Computed values

The reaction H* + H* → H2(g) (recombinative desorption) at the two atoms of one dimer (Si-H and Si-H) on otherwise clean Si(001)-2×1, with one Ge atom in the nearest like top site that isn't bonded to the site (2.36 nm² cell) was studied in r2SCAN+rVV10, where its d(H–H) at the TS (bond formed) equals 0.99 Å, its R(Si-H) in the transition-state geometry, shorter of the two bonds broken equals 1.67 Å, its R(Si-H) in the transition-state geometry, longer of the two bonds broken equals 2.04 Å and its lower bound on the TS imaginary frequency equals 891 cm-1.

The reaction H* + H* → H2(g) (recombinative desorption) at neighbouring atoms of two dimers in one row (Si-H and Si-H) on Si(001)-(2×1)-H surface with the in-plane lattice strained +1.5% from its unstrained value (cell cross-section 2.44 nm² parallel to the surface) was studied in r2SCAN+rVV10, where its d(H–H) at the TS (bond formed) equals 0.81 Å, its R(Si-H) in the transition-state geometry, shorter of the two bonds broken equals 2.22 Å, its R(Si-H) in the transition-state geometry, longer of the two bonds broken equals 2.24 Å and its lower bound on the TS imaginary frequency equals 397 cm-1.

Within r2SCAN+rVV10, the reaction Ge-H* + Ge2H6 → Ge-GeH2(GeH3)* + H2 on H/Ge(100)-(2×1) at one H per dimer atom (cell footprint 1.28 nm²) is found to have a H-H separation at the saddle point (bond formed in the reaction) of 0.84 Å, a Ge-Ge separation at the saddle point (bond formed in the reaction) of 3.78 Å, a Ge-H interatomic distance at the TS geometry (shorter of two bonds broken in the reaction) of 2.03 Å, a longer of the two scissile Ge–H bond lengths in the TS geometry of 2.15 Å, a lower limit of the transition-state imaginary frequency of 389 cm-1 and a zero-point energy correction to the transition-state energy relative to the separated reactants of -0.02 eV.

The reaction H* + H* → H2(g) (recombinative desorption) at two bonded surface atoms (Ga-H and P-H) on otherwise clean In0.5Ga0.5P(110) (1.36 nm² cell) was studied in r2SCAN+rVV10 (remark: one random arrangement of the alloy), where its d(H–H) at the TS (bond formed) equals 1.17 Å, its R(Ga-H) in the transition-state geometry, bond broken equals 1.68 Å, its R(P-H) in the transition-state geometry, bond broken equals 1.70 Å and its lower bound on the TS imaginary frequency equals 1125 cm-1.

Within r2SCAN+rVV10, the reaction H* + H* → H2(g) (recombinative desorption) at two bonded surface atoms (Ga-H and N-H) on otherwise bare Al0.25Ga0.75N(10-10) (cell cross-section 1.29 nm² parallel to the surface) (remark: one random arrangement of the alloy) is found to have a d(H–H) at the TS (bond formed) of 0.94 Å, a R(Ga-H) in the transition-state geometry, bond broken of 1.87 Å, a R(N-H) in the transition-state geometry, bond broken of 1.57 Å and a lower bound on the TS imaginary frequency of 1181 cm-1.

Within r2SCAN+rVV10, the reaction O-H* + SiH3(nBu) → O-SiH2(nBu)* + H2 (SiH3(nBu) = butylsilane) on methylated amorphous SiO2 with 2.8 Si-CH3/nm² and 1.4 OH/nm² (model of SiOCH) (cell footprint 1.45 nm²) (remark: one patch of a glass that a learned potential made; the slab may have a lower form) is found to have a H-H separation at the saddle point (bond formed in the reaction) of 1.17 Å, a dTS(Si–O) of the bond formed in the reaction of 1.93 Å, an O–H separation at the saddle point for the bond that breaks of 1.10 Å, a Si–H separation at the saddle point for the bond that breaks of 1.70 Å, a lower limit of the transition-state imaginary frequency of 1020 cm-1 and a zero-point energy correction to the transition-state energy relative to the separated reactants of -0.06 eV.

Within r2SCAN+rVV10, the reaction N-H* + N-SiH3* → (N)2SiH2* + H2 (later ligand exchange; following N-H* + SiH3(NiPr2) → N-SiH3* + HNiPr2; the grafted Si is bonded to one NH of the surface) on β-Si3N4(0001) with 6.0 NH2 and 6.0 NH per nm² (1.50 nm² cell) is found to have a d(H–H) at the TS (bond formed) of 0.85 Å, a d(Si–N) at the TS (bond formed) of 1.91 Å, a d(H–N) at the TS (bond formed) of 1.01 Å, a R(N-H) in the transition-state geometry, shorter of the two bonds broken of 1.51 Å, a R(N-H) in the transition-state geometry, longer of the two bonds broken of 2.61 Å and a R(Si-H) in the transition-state geometry, bond broken of 1.73 Å.

Within r2SCAN+rVV10, the reaction H* + H* → H2(g) (recombinative desorption) at the two atoms of one dimer (Si-H and Si-H) on hydrogen-passivated silicon (001) 2×1 surface with one buried Ga atom just under the reaction site (cell cross-section 2.36 nm² parallel to the surface) is found to have a d(H–H) at the TS (bond formed) of 1.03 Å, a R(Si-H) in the transition-state geometry, shorter of the two bonds broken of 1.63 Å, a R(Si-H) in the transition-state geometry, longer of the two bonds broken of 2.04 Å and a lower bound on the TS imaginary frequency of 968 cm-1.